Simulation summary

Compound, Space group, System, Method, Remark, Result
wurtzite GaN with Lu on 33.3% of the cation sites, -, "(0001) film at -2% biaxial strain, one quasi-random Ga32Lu16N48 cell, lowest unconstrained path found for polarization reversal in 48 formula units", GGA-PBEsol, not checked against measurements, ferroelectric switching barrier 72.1 meV per formula unit
BiSbTe₃, "P2/m, #10", "interstitial Ag atom (Agᵢ), an ordered alloy", r²SCAN+rVV10, -, distance between Ag and its nearest neighbor Te in the +1 charge state 2.94 Å
Cu, "Fm3̄m, #225", "interstitial B paired with Ag substituting for Cu, 108-site supercell, 2.14 Å apart, sharing 4 host neighbours, B beside 5 Cu", r²SCAN, -, shortest boron-copper distance 1.88 Å
the reaction Al(C2H5)2(EtCp)* → Al(C2H5)(EtCp)* + C2H5* on Al/Ru-terminated RuAl(110), -, -, harmonic transition-state theory on RPBE//rev-vdW-DF2, "an adsorbate's ring lies on the surface, and has nearly left its metal", log10 k_fwd (s⁻¹) at 200 °C 13.0; log10 k_fwd (s⁻¹) at 300 °C 13.1; log10 k_fwd (s⁻¹) at 400 °C 13.1; log10 of the backward rate constant in site⁻¹ s⁻¹ at 300 °C and unit coverages 8.6
dissociation of adsorbed Si₂H₆ into SiH₃SiH₂* and H* on Ir(211) bearing 1.6 hexafluoroacetylacetonate per nm², -, "1.82 nm² cell, hfac: hexafluoroacetylacetonate", optB88-vdW//rev-vdW-DF2, the same calculation in rev-vdW-DF2 missed its lab check on clean surfaces' barriers; any barrier to entering the layer is left out, apparent activation energy relative to the gas-phase reactant -0.35 eV
(2×2) phase of fcc-site O on Pt(111) at 1/4 ML coverage, -, "surface Pt atom (bonded to 9 Pt, and to Ru of the adsorbate; 0.8 Å below the adsorbate-free surface's top heavy atom) beside the adsorbed product of the step RuCp2 → C10H9Ru* + H* (RuCp2 dissociates at a C-H bond of a ring), coverage 0.94 per nm²", r²SCAN ΔSCF on r²SCAN+rVV10 geometries, "its lab check passed, but had no case like this; the program warned about the relaxation's electronic state; the product may have lower forms", "Pt 4f7/2 binding energy (referenced to the Fermi level, calibrated to one measured line) 70.83 eV; Pt 4f7/2 CLS relative to the substrate component -0.23 eV; initial-state component of the Pt 4f7/2 binding energy shift with respect to the substrate line -0.30 eV; ΔBE_final(Pt 4f7/2) vs. substrate peak 0.07 eV"
the aqueous cleavage of the Si-N bond of Si(NH2)(OH)2-N(SiH3)2 (a cluster model of silicon nitride) by H2PO4⁻, -, "3 further explicit waters, etchant at 1 mol/L, associative path", PBE0-D3(BJ)/SMD//B3LYP-D4, "this method missed its lab check; the change with temperature is unreliable; probably overstates the barrier, as another protonated group would leave first; ωB97M-V's Si-N barriers are far below those from measured etch rates", log10 of the reaction rate per bond in 1/s from the Eyring equation at 80 °C with 1 M etchant 7.4; log10 of the reaction rate per bond in 1/s from the Eyring equation at 160 °C with 1 M etchant 6.9
"hydroxylated (101) surface of α-cristobalite SiO₂, 4.9 OH nm⁻², all single silanols", -, "reaction O-Co(C5H5)* + H2 → O-CoH* + CpH (co-reactant's ligand exchange; following O-H* + CoCp2 → O-Co(C5H5)* + CpH; the grafted Co is bonded to one O and one OH of the surface), 1.63 nm² cell", r²SCAN+rVV10, the reference surface isn't in its lowest form, Bader charge on the reacting Co atom in the transition state 0.87 e
AB-type thermal ALD of Mo on the Mo(110) surface with A = MoO₂F₂ and B = AlH₃(N(CH₃)₃), -, "doses: 10 Pa for 2 s then 100 Pa for 10 s, with 5 s purges", a mean-field microkinetic model on optB88-vdW//rev-vdW-DF2 (worse than guessing on published processes), "this model missed its lab check; saturation is unsure, as dense layers rebuild the surface; the cycles deposit an excess of the co-reactant's metal, with solid Al2O3 favoured; the co-reactant alone keeps depositing its own metal; not yet steady", net Mo GPC at 300 °C 0.00 atoms/nm²; net Mo GPC at 400 °C 0.00 atoms/nm²
Ga-on-As substitution close to the interface of a pseudomorphic Al₀.₂₅Ga₀.₇₅As layer on GaAs(001), -, "0.9 Å into the GaAs from interface 1, at a site bonded to 4 Ga", HISS, one site in one model; not converged with the cell's size; the same calculation in HSE06 missed its lab check, +1/0 trap level above the GaAs valence band edge 0.19 eV; 0/-1 trap level above the GaAs valence band edge 0.46 eV; -1/-2 trap level above the GaAs valence band edge 0.90 eV
Ni(111) with its terrace covered by 1.2 Cl per nm², -, "etch step *NiCl + *Cl → NiCl2(g) (the Ni is an adatom, and takes Cl from the terrace), 0.83 nm² cell", r²SCAN+rVV10, not checked against measurements; a higher saddle may lie on the way, "activation energy barrier 0.18 eV; E_a,rev (from the adsorbed products) 0.24 eV"
amorphous gallium zinc oxide with an atomic Ga:Zn ratio of 5:1, -, "Ga atom (bonded to 4 O; 3.33 Å from the defect) at an O vacancy holding one H (charge -1; as H on metal; the missing O was bonded to 2 Ga and 1 Zn; nearest metals Ga at 1.4 Å, Ga at 1.8 Å, Zn at 2.8 Å, Ga at 3.2 Å and Ga at 3.3 Å)", HSE06 on r²SCAN geometries, "such values missed their lab check; a learned potential made the glass; metals trap two of the electrons; the sign means little, as η is near 1", C_Q (e²qQ/h) of ⁷¹Ga -18.0 MHz
the reaction Si3H8* + F* → SiH3SiH2SiH2* + HF* on Si-terminated TaSi2(10-12) precovered with 15.7 F per nm², -, 1.53 nm² cell, optB88-vdW//rev-vdW-DF2, "the same calculation in rev-vdW-DF2 missed its lab check on clean surfaces' barriers; the surface itself rearranges; the layer rearranges into a lower form than its reference; the layer has a lower arrangement that the search missed; the barrier may be far too high, as the path may not begin at the reactant's lowest pose; the layer rearranges into a higher form than its reference, and a lower one may exist; the search may have missed a lower arrangement of the layer; may include a further rebuilding of the surface", "E_a of the reverse step, with the products adsorbed apart as the reference 1.89 eV"
bilayer model 2 of a-SiO₂ on top of a-InGaZnO₄, -, Zn atom (bonded to 3 O at 1.89 to 1.97 Å and 1 F at 2.14 Å; bonded to the added F; 4.2 Å into the amorphous InGaZnO4 from the interface) at an O vacancy with added F (charge +1; 3.5 Å into the amorphous InGaZnO4 from the interface) in a stack, r²SCAN ΔSCF on HSE06 geometries, atoms' shifts narrowly missed their lab check; one small model of the interface, Zn 2p binding energy shift relative to the average inside the defect-free amorphous InGaZnO₄ 0.90 eV
wurtzite AlN, -, "H–O defect pair (Hᵢ–O(N)), net spin 0 μB at charge +2 and 1 μB at charge +1, in a metastable form at charge +2", HISS, "one charge is never the lowest (negative U); the pair isn't bound at some charges; the carrier changes its orbital on the way; one vibration describes it poorly; from an extrapolated curve; such barriers missed their lab check, and real ones can be far lower", "classical electron-capture energy barrier from the crossing of the configuration-coordinate curves, initial charge +2 0.02 eV; ΔE_b for e⁻ capture (Marcus), initial charge state +2 0.06 eV; activation barrier for capture of a hole at charge +1, Marcus model 0.01 eV"
beta-Ga₂O₃, "C2/m, #12", "Ag substituting for Ga (Ag(Ga)), charge -1, spin 1/2, on the Ga site with 6 O at a mean 2.00 Å, about C1 symmetry, nucleus: Ga with 6 O at 1.95 to 2.10 Å, 3.14 Å from the atom with the most spin", HSE, the isotropic part lacks core polarization, isotropic hf interaction constant a of ⁶⁹Ga -19.9 MHz; ⁶⁹Ga anisotropic hyperfine parameter b (A∥ = a + 2b) -0.21 MHz
the aqueous cleavage of the Ge-Ge bond of GeH(GeH3)2-GeH3 (a cluster model of germanium) by HF with H3O⁺, -, "3 further explicit waters, etchant at 1 mol/L, its parts already together, dissociative path", LC-ωPBE-D3(BJ)/SMD//B3LYP-D4, "this method missed its lab check; no saddle was found, so a constrained structure stands in for it", "relative Gibbs energy of TS2 (Ge-F formation and H transfer, 25 °C, separated reactants = 0) 134.4 kJ mol⁻¹"
amorphous In-Ga-Zn oxide (In:Ga:Zn = 3:2:1), -, "H atom (of a hydroxyl; nearest O at 0.973 and 2.31 Å; its O has Ga at 2.10 Å (which has 5 O), In at 2.14 Å (5 O), In at 2.33 Å (6 O)) at interstitial H (charge -1; as a hydroxyl; nearest metals Ga at 2.6 Å, In at 2.7 Å, In at 2.8 Å, In at 3.0 Å and In at 3.4 Å)", HSE06 on r²SCAN geometries, "such values missed their lab check, which had only other elements; a learned potential made the glass; it may ionize in a larger cell; metals trap two of the electrons, and in HSE06 such forms are almost never as stable as charge +1", C_Q (e²qQ/h) of ²H 0.275 MHz; quadrupolar asymmetry parameter η_Q 0.03
gaseous IF4, -, name: iodine tetrafluoride, binary-encounter-Bethe (BEB) theory on G0W0 levels//ωB97X-D3(BJ), this method missed its lab check, maximum total electron ionization cross section σ_max 8.78 Å²
monoclinic ZrO2, P21/c, "Pb on Zr's site, charge -1, spin 1/2, about C1 symmetry, nucleus: Zr with 7 O at 2.00 to 2.28 Å, 3.95 Å from the atom with the most spin", r²SCAN on HSE06 geometries, this charge is never the stable one; the isotropic part lacks core polarization; in a test radical the isotropic part was over 25% off the all-electron value, axial hyperfine parameter b of ⁹¹Zr (defined by A∥ = a + 2b) -1.05 MHz
Si₂CN₄, "Aea2, #41", interstitial Ta atom (Taᵢ), HSE, a lower state may be missing; a further charge may be stable; the carriers may be the host's own; a charge may not be stable; this method missed its lab check, lower limit of the stable charge states -3 e
"Si(111), with one OH on each top Si atom", -, "band of the O-H stretch of OH bonded to Si (3 modes per cell) at the reacting site after the step O-H* + SiMe3(NMe2) → O-SiMe3* + HNMe2, 1.2 nm² cell", GGA-PBEsol, an idealized termination; the product may have lower forms, avg. bond length (stretching bonds) 0.977 Å
CuCl2(001), -, "reaction Cu(NMe2)* + Cl* → Cu vacancy + CuCl(NMe2)(g) at a top Cu atom (originally bonded to 4 Cl), 1.67 nm² cell", rev-vdW-DF2//r²SCAN+rVV10, not checked against measurements; a lower magnetic state may exist; its electronic state is in doubt, energy required for desorption of the etch product 2.08 eV
amorphous indium zinc oxide with an atomic In:Zn ratio of 1:5, -, "O atom (neighbours Zn at 1.98 Å (which has 4 O), Zn at 2.00 Å (4 O), Zn at 2.11 Å (2 O), In at 2.11 Å (5 O); H at 2.30 Å; 2.3 Å from the defect) at an O vacancy with one H 2.3 Å away (charge -1; as H on metal; the missing O was bonded to 1 In and 4 Zn; the metals nearest to the vacant site are Zn at 1.5 Å, Zn at 1.7 Å, Zn at 2.0 Å, Zn at 2.4 Å and In at 2.4 Å)", LAK ΔSCF on r²SCAN geometries, "not checked against measurements; a learned potential made the glass; it may ionize in a larger cell; metals trap two of the electrons, and in HSE06 such forms are almost never as stable as charge +1; without the cell's charged background, about 0.2 eV higher per unit of positive charge", core-electron binding energy shift ΔCEBE of O 1s from the O mean in the defect-free film 0.20 eV